* WTi₃Si₂Ta₂ [Pm]: LDA mean density of states in a window of roughly ±0.2 eV centred on E_F 1.226 states/eV per atom
* MnFeCo₆ [P4/mmm]: PBE (remark: doubtful) spin polarisation in the vicinity of the Fermi level -25.13 %, maximum local spin moment 2.550 μ_B
* WC-type tungsten mononitride: PBEsol mean density of states in a window of roughly ±0.2 eV centred on E_F 0.503 states/eV per atom, mean magnitude of the group velocity on the Fermi surface 7.194 10⁵ m/s, G_VRH 182.8 GPa, Young's modulus E in the Hill approximation 477.0 GPa, elastic stiffness constant C11 693.1 GPa, elastic stiffness constant C12 206.9 GPa [experimental value: WN (phase not stated): Young's modulus 390 GPa (single crystal)]
* InS (indium monosulfide) [C2/m], under biaxial strain of +0.5% in the (001) plane: rev-vdW-DF2 electron effective mass m* 0.26 m0 [experimental value: unstrained InS (orthorhombic, Pnnm): electron mass 0.4 m_e]